DFT-r2SCAN gives Y₂V₂Ge₂C (#139) a mean Bader basin volume (Y) of 16.3 Å³, a mean Bader basin volume (V) of 10.6 Å³, a mean Bader basin volume (Ge) of 28.5 Å³ and a mean Bader basin volume (C) of 12.4 Å³. DFT-r2SCAN predicts that CuGaCl₄ (copper gallium chloride) (#112) has a mean Bader basin volume (Cu) of 15.0 Å³, a mean Bader basin volume (Ga) of 11.1 Å³ and a mean Bader basin volume (Cl) of 30.9 Å³.